Computed values

With PBEsol (partly with r2SCAN force constants) + T-matrix and Boltzmann transport, we obtain for interstitial Na in MgO (charge +1, no free-carrier scattering, 1e20 defects/cm³) (remark: the same calculation in r2SCAN missed its lab check on dopants that give free carriers; the defect's scattering is probably a little low) an average inverse relaxation time for phonon-defect scattering at 2 THz of 1300 ns⁻¹, an average inverse relaxation time for phonon-defect scattering at 3 THz of 450 ns⁻¹, an average inverse relaxation time for phonon-defect scattering at 4 THz of 290 ns⁻¹, an average inverse relaxation time for phonon-defect scattering at 6 THz of 290 ns⁻¹, an average inverse relaxation time for phonon-defect scattering at 8 THz of 170 ns⁻¹ and an average inverse relaxation time for phonon-defect scattering at 12 THz of 290 ns⁻¹. With r2SCAN + T-matrix and Boltzmann transport, we obtain for N on O's site in wurtzite ZnO (P63mc) (neutral, 1 unpaired electron, 1e20 defects/cm³) (remark: this method missed its lab check; leaves out scattering by the defect's spin or reorientation; the change in the bonds probably reaches beyond the atoms calculated; the longest shear waves are probably too slow) an average inverse relaxation time for phonon-defect scattering at 0.5 THz of 0.049 ns⁻¹ and an average inverse relaxation time for phonon-defect scattering at 1 THz of 0.56 ns⁻¹. With HSE06 (partly with r2SCAN force constants) + T-matrix and Boltzmann transport, we obtain for Cr substituting for Ga in β-Ga2O3 (C2/m, no. 12) (octahedral Ga site, charge +1, 2 unpaired electrons, no free-carrier scattering, 1e20 defects/cm³) (remark: the same calculation in r2SCAN missed its lab check on dopants that give free carriers; the defect's scattering is probably a little low; leaves out scattering by the defect's spin or reorientation; the change in the bonds probably reaches beyond the atoms calculated) an average inverse relaxation time for phonon-defect scattering at 1.5 THz of 9.1 ns⁻¹, an average inverse relaxation time for phonon-defect scattering at 2 THz of 55 ns⁻¹, an average inverse relaxation time for phonon-defect scattering at 3 THz of 57 ns⁻¹, an average inverse relaxation time for phonon-defect scattering at 4 THz of 38 ns⁻¹ and an average inverse relaxation time for phonon-defect scattering at 6 THz of 45 ns⁻¹. With PBEsol (partly with r2SCAN force constants) + T-matrix and Boltzmann transport, we obtain for interstitial Fe in GaN (charge +1, 3 unpaired electrons, no free-carrier scattering, 1e20 defects/cm³) (remark: the same calculation in r2SCAN missed its lab check on dopants that give free carriers; the defect's scattering is probably a little low; leaves out scattering by the defect's spin or reorientation) an average inverse relaxation time for phonon-defect scattering at 1 THz of 0.27 ns⁻¹, an average inverse relaxation time for phonon-defect scattering at 1.5 THz of 1.7 ns⁻¹, an average inverse relaxation time for phonon-defect scattering at 2 THz of 7.3 ns⁻¹, an average inverse relaxation time for phonon-defect scattering at 3 THz of 150 ns⁻¹, an average inverse relaxation time for phonon-defect scattering at 4 THz of 110 ns⁻¹ and an average inverse relaxation time for phonon-defect scattering at 6 THz of 93 ns⁻¹. Calculations on a substitutional Nb impurity in Ge (charge +1, Nb relaxed off the site, like an interstitial beside a vacancy, no free-carrier scattering, 1e20 defects/cm³) with r2SCAN + T-matrix and Boltzmann transport (remark: this method missed its lab check on dopants that give free carriers; rough, as its electronic state depends on the k-points) yield an average inverse relaxation time for phonon-defect scattering at 0.5 THz of 0.079 ns⁻¹, an average inverse relaxation time for phonon-defect scattering at 1 THz of 1.5 ns⁻¹, an average inverse relaxation time for phonon-defect scattering at 1.5 THz of 22 ns⁻¹, an average inverse relaxation time for phonon-defect scattering at 2 THz of 74 ns⁻¹, an average inverse relaxation time for phonon-defect scattering at 3 THz of 150 ns⁻¹ and an average inverse relaxation time for phonon-defect scattering at 4 THz of 170 ns⁻¹. With HSE06 (partly with r2SCAN force constants) + T-matrix and Boltzmann transport, we obtain for Cr on Ga's site in zinc-blende GaAs (F-43m) (neutral, 3 unpaired electrons, 1e20 defects/cm³) (remark: the same calculation in r2SCAN missed its lab check; leaves out scattering by the defect's spin or reorientation; rough, as its electronic state depends on the k-points; rough, as an atom is too loosely held to be harmonic) an average inverse relaxation time for phonon-defect scattering at 0.5 THz of 120 ns⁻¹, an average inverse relaxation time for phonon-defect scattering at 1 THz of 73 ns⁻¹, an average inverse relaxation time for phonon-defect scattering at 1.5 THz of 42 ns⁻¹, an average inverse relaxation time for phonon-defect scattering at 2 THz of 44 ns⁻¹, an average inverse relaxation time for phonon-defect scattering at 3 THz of 44 ns⁻¹ and an average inverse relaxation time for phonon-defect scattering at 4 THz of 7.6 ns⁻¹. Calculations on Fe substituting for B in zincblende BN (charge -2, 3 unpaired electrons, no free-carrier scattering, 1e20 defects/cm³) with PBEsol (partly with r2SCAN force constants) + T-matrix and Boltzmann transport (remark: the same calculation in r2SCAN missed its lab check on dopants that give free carriers; the defect's scattering is probably a little low; leaves out scattering by the defect's spin or reorientation; from a small supercell, whose images affect the defect strongly) yield an average inverse relaxation time for phonon-defect scattering at 3 THz of 0.70 ns⁻¹, an average inverse relaxation time for phonon-defect scattering at 4 THz of 3.5 ns⁻¹, an average inverse relaxation time for phonon-defect scattering at 6 THz of 380 ns⁻¹, an average inverse relaxation time for phonon-defect scattering at 8 THz of 100 ns⁻¹, an average inverse relaxation time for phonon-defect scattering at 12 THz of 92 ns⁻¹ and an average inverse relaxation time for phonon-defect scattering at 16 THz of 160 ns⁻¹. With HSE06 (partly with r2SCAN force constants) + T-matrix and Boltzmann transport, we obtain for Al substituting for C in 4H-SiC (4H polytype, hexagonal (h) C site, charge +3, 2 unpaired electrons, Al relaxed off the site, like an interstitial beside a vacancy, no free-carrier scattering, 1e20 defects/cm³) (remark: the same calculation in r2SCAN missed its lab check on dopants that give free carriers; the defect's scattering is probably a little low; leaves out scattering by the defect's spin or reorientation; from a small supercell, whose images affect the defect strongly) an average inverse relaxation time for phonon-defect scattering at 2 THz of 1.1 ns⁻¹, an average inverse relaxation time for phonon-defect scattering at 3 THz of 7.7 ns⁻¹, an average inverse relaxation time for phonon-defect scattering at 4 THz of 51 ns⁻¹, an average inverse relaxation time for phonon-defect scattering at 6 THz of 310 ns⁻¹, an average inverse relaxation time for phonon-defect scattering at 8 THz of 210 ns⁻¹ and an average inverse relaxation time for phonon-defect scattering at 12 THz of 190 ns⁻¹. Calculations on interstitial Pt in zinc-blende GeSi (F-43m) (ordered model, neutral, 1e20 defects/cm³) with r2SCAN + T-matrix and Boltzmann transport (remark: this method missed its lab check; the real, disordered material conducts heat much less well; rough, as an atom is too loosely held to be harmonic) yield an average inverse relaxation time for phonon-defect scattering at 0.5 THz of 0.098 ns⁻¹, an average inverse relaxation time for phonon-defect scattering at 1 THz of 150 ns⁻¹, an average inverse relaxation time for phonon-defect scattering at 1.5 THz of 56 ns⁻¹, an average inverse relaxation time for phonon-defect scattering at 2 THz of 130 ns⁻¹, an average inverse relaxation time for phonon-defect scattering at 3 THz of 87 ns⁻¹ and an average inverse relaxation time for phonon-defect scattering at 4 THz of 110 ns⁻¹. With r2SCAN + T-matrix and Boltzmann transport, we obtain for a substitutional Mg impurity in C (Fd-3m, no. 227) (neutral, 2 unpaired electrons, 1e20 defects/cm³) (remark: this method missed its lab check; leaves out scattering by the defect's spin or reorientation; rough, as its spin state depends on the k-points; rough, as a distortion around the defect is nearly unstable; sensitive to a small gap between the defect's levels) an average inverse relaxation time for phonon-defect scattering at 4 THz of 380 ns⁻¹, an average inverse relaxation time for phonon-defect scattering at 6 THz of 31 ns⁻¹, an average inverse relaxation time for phonon-defect scattering at 8 THz of 230 ns⁻¹, an average inverse relaxation time for phonon-defect scattering at 12 THz of 280 ns⁻¹, an average inverse relaxation time for phonon-defect scattering at 16 THz of 240 ns⁻¹ and an average inverse relaxation time for phonon-defect scattering at 24 THz of 170 ns⁻¹. Calculations on P substituting for Si in beta-Si3N4 (charge -3, P relaxed off the site, like an interstitial beside a vacancy, no free-carrier scattering, 1e20 defects/cm³) with HSE06 (partly with r2SCAN force constants) + T-matrix and Boltzmann transport (remark: the same calculation in r2SCAN missed its lab check on dopants that give free carriers; the defect's scattering is probably a little low; this method makes the pure crystal's conductivity far too high) yield an average inverse relaxation time for phonon-defect scattering at 2 THz of 0.85 ns⁻¹, an average inverse relaxation time for phonon-defect scattering at 3 THz of 9.0 ns⁻¹, an average inverse relaxation time for phonon-defect scattering at 4 THz of 26 ns⁻¹, an average inverse relaxation time for phonon-defect scattering at 6 THz of 210 ns⁻¹, an average inverse relaxation time for phonon-defect scattering at 8 THz of 210 ns⁻¹ and an average inverse relaxation time for phonon-defect scattering at 12 THz of 210 ns⁻¹. Calculations on interstitial C in cubic In2O3 (charge +4, no free-carrier scattering, 1e20 defects/cm³) with r2SCAN + T-matrix and Boltzmann transport (remark: this method missed its lab check on dopants that give free carriers; the defect's scattering is probably a little low) yield an average inverse relaxation time for phonon-defect scattering at 0.5 THz of 0.32 ns⁻¹, an average inverse relaxation time for phonon-defect scattering at 1 THz of 6.0 ns⁻¹, an average inverse relaxation time for phonon-defect scattering at 1.5 THz of 41 ns⁻¹, an average inverse relaxation time for phonon-defect scattering at 2 THz of 140 ns⁻¹, an average inverse relaxation time for phonon-defect scattering at 3 THz of 170 ns⁻¹ and an average inverse relaxation time for phonon-defect scattering at 4 THz of 150 ns⁻¹.